DFT results

Calculations on BiSbSeTe2 (P2/m, no. 10) with r²SCAN+D3(BJ) yield an electron effective mass m* of 0.10 m₀.
With GGA-PBEsol, we obtain for HfAuZn2 (F-43m, no. 216) a lowest optical phonon frequency at Γ (imaginary shown as negative) of 117.7 cm-1.
Calculations on TiMoTe4 (Pmmn, no. 59) with rVV10 yield a cell volume per atom of 27.3 Å3/atom.
With r²SCAN+SOC, we obtain for Pd4CuAuSn4 (C2/m, no. 12) (remark: doubtful: it includes the strain energy of another functional's geometry) a formation energy per atom of -0.34 eV atom⁻¹.